optB88-vdW//r2SCAN+rVV10 predicts that methoxo(methyl)bis(methylcyclopentadienyl)hafnium adsorbed on monoclinic HfO2(-111) chlorinated to 2.3 Cl/nm² at terminal sites and 6.9 Cl/nm² at bridging sites (A = 1.31 nm² per cell) (remark: not checked against measurements; includes the strain of a crowded layer) has an adsorption energy for molecular (undissociated) adsorption, negative if favorable of -0.95 eV.
optB88-vdW//r2SCAN+rVV10 gives MoO2Cl2 adsorbed on a full inhibitor layer of methanesulfonic acid (bound by MeSO3H → CH3SO3* + ½ H2; 5.6 per nm²), less one molecule per cell, on bare TiN(100) slab (A = 1.78 nm² per cell) (remark: not checked against measurements; its electronic state is in doubt) an adsorption energy for molecular (undissociated) adsorption, negative if favorable of -1.53 eV.
rev-vdW-DF2//r2SCAN+rVV10 gives Si2Cl6 adsorbed on a full inhibitor layer of butanethiol (bound by BuSH → C4H9S* + ½ H2; 6.1 per nm²) on clean (110) surface of tungsten (A = 1.48 nm² per cell) (remark: not checked against measurements) an adsorption energy for molecular (undissociated) adsorption, negative if favorable of -0.30 eV.
rev-vdW-DF2//r2SCAN+rVV10 gives tricarbonyl(trimethylenemethane)ruthenium adsorbed on a full inhibitor layer of 1-octanethiol (bound by OctSH → C8H17S* + ½ H2; 5.7 per nm²), less one molecule per cell, on clean (0001) surface of ruthenium (A = 1.57 nm² per cell) (remark: not checked against measurements; the reference layer relaxed to a lower form) an adsorption energy for molecular (undissociated) adsorption, negative if favorable of -0.28 eV.
optB88-vdW//r2SCAN+rVV10 predicts that bis(ethylcyclopentadienyl)ruthenium adsorbed on a full inhibitor layer of butanethiol (bound by BuSH → C4H9S* + ½ H2; 5.9 per nm²), less one molecule per cell, on clean (100) surface of copper (A = 1.01 nm² per cell) (remark: not checked against measurements; crowded by its periodic images; the reference layer relaxed to a lower form) has an adsorption energy for molecular (undissociated) adsorption, negative if favorable of -0.95 eV.
ωB97M-V//r2SCAN+rVV10 predicts that bis(N,N'-diisopropylacetamidinato)manganese adsorbed on a full inhibitor layer of (dimethylamino)trimethylsilane (bound by SiMe3(NMe2) + H* → SiC3H9* + C2H7N; 2.8 per nm²) on amorphous SiO2 with 4.1 OH per nm² (1.45 nm² cell) (remark: not checked against measurements; one patch of a glass that a learned potential made; the slab has a lower form) has an adsorption energy for molecular (undissociated) adsorption, negative if favorable of -1.07 eV.